Computed values

crystal & symmetry & case & functional & remark & result \\
\hline
gaseous TaOCl3 & - & name: trichlorooxotantalum & PBE0-D3(BJ)//ωB97X-D3(BJ) & not checked against measurements & IE_v 11.60 eV; adiabatic ionization potential 11.19 eV; EA_v 1.22 eV; electron affinity E(optimized neutral) − E(optimized anion) 1.55 eV; anion vertical electron detachment energy (VEDE) 2.17 eV \\
polar orthorhombic (Pca21) Hf0.5Zr0.5O2 with Sc on 6.25% of the cation sites and compensating vacancies on 1.56% of the O sites & - & (111) film at +2% biaxial strain, one quasi-random Hf15Zr15Sc2O63 cell & DFT-PBEsol & not checked against measurements & calculated E_gap (counting any defect levels) 3.54 eV \\
cubic MgO & Fm-3m & Mg-site Au (AuMg), charge -1, defect conc. 1E20 cm-3, w/o free-carrier scattering & r2SCAN + T-matrix and Boltzmann transport & this method missed its lab check on dopants that give free carriers; the defect's scattering is probably a little low; may not be converged in the phonon mesh & lattice thermal conductivity at 300 K with a boundary scattering length of 20 nm 16.4 W m-1 K-1; lattice thermal conductivity at 300 K with a boundary scattering length of 100 nm 25.0 W m-1 K-1; lattice thermal conductivity at 300 K with a boundary scattering length of 1000 nm 31.5 W m-1 K-1 \\
bare NiSi(010), in the setting Pnma, whose b is the shortest axis & - & C atom (bonded to H and 2 C, and to Si of the surface) of intact adsorbed Pt(MeCp)Me3, coverage 0.89 per nm² & PBEsol ΔSCF on r2SCAN+rVV10 geometries & its lab check passed, but had no case like this; the thin slab distorts; the surface is metastable, as it has a lower form; partly dissociated, with a bond stretched by over 18%; at best metastable, as a reacted form is lower & C 1s binding energy (referenced to the Fermi level, calibrated to one measured line) 284.53 eV \\